Computed values

We ran r2SCAN+rVV10 on PtSeTe (P3m1) and found that its cell volume per atom is 22.6 Å^3/atom.
We ran r²SCAN on orthorhombic RhV (Cmcm) (remark: doubtful) and found that its electron-phonon coupling constant λ is 0.320 and its mean free path of electrons at 300 K is 11.82 nm.
We ran r2SCAN+rVV10 on orthorhombic AlGa3As2Sb2 (Pmm2) and found that its effective mass of electrons is 0.13 m_0.
When monoclinic LaAcAg2Se4 (P2/m) is calculated with HSE, the bulk elastic modulus is 49 GPa.
We ran HSE on tetragonal FeLaGe3 (I4mm) (-2.25% biaxial strain in the (001) plane) (remark: without LO-TO splitting) and found that its top zone-centre optical mode is 329 1/cm.
When trigonal IrKTe2 (P-3m1) is calculated with PBEsol0, the stiffness matrix element C33 is 66.20 GPa, the stiffness matrix element C44 is 25.58 GPa, the Poisson's ratio from the Hill-averaged bulk and shear moduli is 0.254, the speed of sound (longitudinal, polycrystalline) is 3.629 km/s, the S-wave velocity of the polycrystalline material is 2.084 km/s and the Debye characteristic temperature from elastic data is 229.0 K.
When trigonal Sn2SSe3 (P-3m1) (on the lattice of Pt2SSe3) is calculated with HSE, the calculated Eg^dir is 0.955 eV.
When orthorhombic ZnCu2SiSe2Te2 (Fmm2) (+2% uniaxial strain along [001]) is calculated with GGA-PBEsol (remark: doubtful: the gap is so narrow that the bands may be crossed or inverted), the calculated energy gap is 0.04 eV.
We ran vdW-DF3-opt1 on TiMoZnAl (Pmmm) (on the lattice of TiMoAuAl) and found that its near-Fermi-level density of states (DOS, window half-width ≈ 0.2 eV) is 0.552 states/eV per atom and its average band velocity magnitude at EF is 4.069 10⁵ m/s.
We ran r2SCAN+D3(BJ)-ATM on NbTiC2 (P4/mmm) and found that its near-Fermi-level density of states (DOS, window half-width ≈ 0.2 eV) is 0.302 states/eV per atom, its average band velocity magnitude at EF is 6.691 10⁵ m/s, its direction-averaged ωp is 6.095 eV, its unscreened plasma energy in the basal plane is 6.037 eV, its ħω_p,c is 6.210 eV and its orientation-averaged ρλ product is 9.612 10⁻¹⁶ Ω m².
When Pb2HgSnTe4 (P4mm) is calculated with TPSS (remark: doubtful: it includes the strain energy of another functional's geometry), the heat of formation is -0.26 eV atom⁻¹.
When tetragonal GaMnGe (P4/nmm) (-2.4% uniaxial strain along [100]) is calculated with vdW-DF, the cell volume per atom is 16.5 Å^3/atom.